r2SCAN+rVV10 on rescaled r2SCAN geometries gives interstitial F in RuTi (space group Pm-3m) (under 1 bar of F2, if no compound forms) (remark: not checked against measurements) a log10 of the fluorine solubility (atoms per host atom) at 100 °C of -12.1, a log10 of the fluorine solubility (atoms per host atom) at 400 °C of -8.3 and a log10 of the fluorine solubility (atoms per host atom) at 800 °C of -6.5.

RPBE on rescaled r2SCAN geometries predicts that interstitial F in WSi2 (space group I4/mmm) (under 1 bar each of HF and H2, if no compound forms) (remark: not checked against measurements) has a log10 of the fluorine solubility (atoms per host atom) at 100 °C of -83.3, a log10 of the fluorine solubility (atoms per host atom) at 400 °C of -48.1 and a log10 of the fluorine solubility (atoms per host atom) at 800 °C of -31.7.

r2SCAN+rVV10 on rescaled r2SCAN geometries predicts that F at an interstitial site (F_i) in hexagonal NbB2 (space group P6/mmm) (HF/H2 atmosphere at 1 bar per gas, in the absence of compound formation) (remark: not checked against measurements; the real crystal is probably full of vacancies, unlike this ideal one) has a log10 of the fluorine solubility (atoms per host atom) at 100 °C of -85.9, a log10 of the fluorine solubility (atoms per host atom) at 400 °C of -49.8 and a log10 of the fluorine solubility (atoms per host atom) at 800 °C of -33.0.

RPBE on rescaled r2SCAN geometries gives vacancy-trapped fluorine in cubic V (space group Im-3m) (vacancies in thermal equilibrium, HF and H2 partial pressures of 1 bar each, neglecting compound formation) (remark: not checked against measurements; run without spin, though r2SCAN would give the crystal moments) a log10 of the fluorine solubility (atoms per host atom) at 100 °C of -31.4, a log10 of the fluorine solubility (atoms per host atom) at 400 °C of -19.1 and a log10 of the fluorine solubility (atoms per host atom) at 800 °C of -13.3.